Calculated properties

non-crystalline SiO$_{2}$ with 4.1 surface OH groups per square nanometer, reaction [CH3O3S]* + HfCp(NMe2)3 → NMe2* + [CH3O3S]Hf(C5H5)(NMe2)2 (HfCp(NMe2)3 = (cyclopentadienyl)tris(dimethylamido)hafnium) at a full inhibitor layer of methanesulfonic acid (bound by MeSO3H + OH* → CH3SO3* + H2O; 3.4 per nm²), 1.45 nm² cell, gas at 10 Pa / transition-state theory on rev-vdW-DF2//r2SCAN+rVV10 (remark: not checked against measurements; an unconfirmed saddle; one patch of a glass that a learned potential made; the slab has a lower form; with estimated vibrations) / log10 of the net rate per site in s⁻¹ at 150 °C, ignoring competing reactions: -16.4 / log10 of the net rate per site in s⁻¹ at 250 °C, ignoring competing reactions: -14.3 / log10 of the net rate per site in s⁻¹ at 350 °C, ignoring competing reactions: -12.8